First-principles data

monoclinic ZrO2, oxygen self-interstitial paired with titanium substituting for zirconium, lowest formation energy configuration for each q / DD-r²SCAN (remark: not checked against measurements) / relaxation volume (charge -2, Fermi level at the valence band top) -2.1 Å³ / relaxation volume (charge -2, Fermi level at the conduction band bottom) -2.7 Å³ / slope of the formation energy with tensile biaxial strain in the (001) plane (charge -2, Fermi level at the valence band top) 108 meV/% / slope of the formation energy with tensile strain under uniaxial stress along [100] (charge -2, Fermi level at the valence band top) 28 meV/%
zinc-blende BP, copper substituting for boron, defect charge of -2 / r2SCAN meta-GGA / displacement of Cu from the lattice site 0.00 Å
short-circuited Ru(0001)/Pca2_1-ZrO2(111)/Ru(0001) heterostructure, 6 cation planes thick, hcp Ru strained to fit the film, abrupt single-domain model, polarization counted from cubic fluorite, with 1/2 O added for each outermost cation at its top interface, polarized toward the top interface, at the interface that the polarization points toward / r²SCAN+rVV10 (remark: not checked against measurements) / areal density of contacts from the film's O to the electrode's Ru 15.3 per nm² / shortest length of contacts from the film's O to the electrode's Ru 1.95 Å / mean length of contacts from the film's O to the electrode's Ru 2.13 Å / areal density of contacts from the film's Zr to the electrode's Ru 28.4 per nm² / shortest length of contacts from the film's Zr to the electrode's Ru 2.99 Å / mean length of contacts from the film's Zr to the electrode's Ru 3.51 Å
reaction H2O* → OH* + H* on Si-terminated IrSi(011) (axes b < a < c) precovered with 5.1 OH per nm², simulation cell of 1.57 nm² in the surface plane / RPBE//rev-vdW-DF2 (remark: not checked against measurements; the layer rearranges into a higher form than its reference, and a lower one may exist) / reaction energy (each species adsorbed separately) 0.25 eV
Ga/1H-WSe2 free-standing monolayer with two adjacent top-face Se monovacancies (one Ga atom), adsorption site on approach from below / r²SCAN+rVV10 (remark: this method missed its lab check) / height above the sheet's mid-plane -3.57 Å
TaN(001)/amorphous Al2O3/TaN(001), Ta atom (bonded to 5 N at 2.18 to 2.72 Å and 1 Ta at 2.98 Å; 2.4 Å into the electrode from the electrode's outer plane) in a stack / r2SCAN meta-GGA (remark: one small model of the interface; the stack has a lower, rebuilt form) / Bader charge of Ta (ground state) 1.12 e
[Ni(HO2)(H2O)5]²⁺(aq), octahedral, quartet, ligand bound by 1 O, protonated at O; ligand, in any protonation state: peroxide / B3LYP-D4/C-PCM with 12 explicit outer waters (remark: a ligand is largely a radical, so the oxidation state is only formal) / mean bond length from Ni to the ligand's O 2.119 Å / mean bond length from Ni to water 2.091 Å / number of hydrogen bonds donated to the outer waters 10 / number of hydrogen bonds accepted from the outer waters 4
rutile SnO2 (No. 136), technetium substituting for tin, charge +2, spin 1/2, about D2h symmetry, nucleus: Sn with 6 O at 2.04 to 2.14 Å, 3.21 Å from the atom with the most spin, mean of 2 alike / r²SCAN on HSE06 geometries / net spin on the atom (in its Voronoi cell) 0.019 electrons
V_O near the SiO2/Si(110) interface, depth 4.3 Å in a-SiO2 from interface 1, site with 2 Si bonds, Fermi level at the Si valence-band maximum, referenced to O2 molecules / r2SCAN meta-GGA (remark: one site in one model; not checked against measurements) / formation energy (charge +2) 8.86 eV / formation energy (charge +1) 8.23 eV / formation energy (charge 0) 5.58 eV
amorphous oxide with a metal composition of In:Ga:Zn = 3:2:1, Ga atom (bonded to 4 O; 2.77 Å from the defect) at an O vacancy holding two H (charge +2; as one H on metal and a hydroxyl; the missing O was bonded to 2 In and 1 Ga; nearest metals In at 2.0 Å, In at 2.1 Å, Ga at 2.8 Å, Ga at 3.0 Å and Ga at 3.4 Å) / LAK on r²SCAN geometries (remark: such values missed their lab check; a learned potential made the glass) / quadrupole coupling C_Q of ⁷¹Ga 22.6 MHz
TS(Rh(CH2CHCH2)(CO) + N2H4 → Rh(CH2CHCH2)(NH2)2(CO), gas-phase oxidative addition), on the singlet potential energy surface / ωB97X-D3(BJ) (remark: spin-contaminated) / magnitude of the imaginary frequency 871 cm-1 / total Hirshfeld charge on the first reactant's atoms 0.02 e / magnitude of the net spin population on the first reactant's atoms 0.40
IrAl (No. 221), interstitial bromine atom, lowest-energy site, Br coordinated by 2 Al and 4 Ir / r2SCAN meta-GGA (remark: the real crystal is probably full of vacancies, unlike this ideal one) / vibrational energy ħω of Br in the fixed host (lowest of three modes) 28 meV / vibrational energy ħω of Br in the fixed host (middle of three modes) 32 meV / vibrational energy ħω of Br in the fixed host (highest of three modes) 42 meV
fluorinated (001) surface of monoclinic HfO2 with a bridging F coverage of 7.6 nm⁻², C atom (bonded to 2 H and 2 C; one of 2 alike) of intact adsorbed Ru(EtCp)2, adsorption density 0.95 nm⁻² / r²SCAN ΔSCF on r²SCAN+rVV10 geometries (remark: not checked against measurements; one of several forms of this termination; the surface is metastable, as it has a lower form) / core-level C 1s binding-energy shift (relative to C bonded to 2 H and 2 C in gaseous Ru(EtCp)2) -0.12 eV / initial-state part of the C 1s shift (relative to C bonded to 2 H and 2 C in gaseous Ru(EtCp)2) 0.67 eV / final-state (screening) part of the C 1s shift (relative to C bonded to 2 H and 2 C in gaseous Ru(EtCp)2) -0.79 eV
the aqueous oxidation of the Si-Si bond of Si(OH)-Si at a corner of a ten-atom cage cut from silicon and capped with H, as on a (111) face (a cluster model of silicon) by H2O2 with NH3, 3 further explicit waters, etchant at 1 mol/L, its parts already together, multistep oxidation / LC-ωPBE-D3(BJ)/SMD//B3LYP-D4 (remark: this method missed its lab check; no saddle was found, so a constrained structure stands in for it) / Gibbs energy of the third transition state relative to the separated reactants (Si-O forms, O-O breaks and H transfer, 25 °C) 80.9 kJ/mol
first transition state in the aqueous cleavage of the Si-Sb bond of SiH2(OH)-SbH2 (a cluster model of antimony-doped silicon) by water (helped by NH3), 3 further explicit waters, etchant at 1 mol/L, associative path; at this point: Si-O forms and H transfer / ωB97M-V/SMD//B3LYP-D4 / Si-Sb Wiberg bond order (bond to the leaving group) 0.95 / intrinsic atomic orbital charge on the central Si 0.86 e / intrinsic atomic orbital charge on the leaving Sb 0.12 e / Si-O Wiberg bond order (forming bond) 0.34
SiO2(10-10) (α-quartz) hydroxylated with 7.6 vicinal silanols per nm², Cl atom (bonded to Hf; 4.6 Å above the adsorbate-free surface's top heavy atom) of intact adsorbed HfCl4, adsorption density 0.76 nm⁻² / r²SCAN ΔSCF on r²SCAN+rVV10 geometries (remark: its lab check passed, but had no case like this) / core-level Cl 2p3/2 binding energy (from the vacuum level of the adsorbate-free surface, calibrated to one measured line) 204.53 eV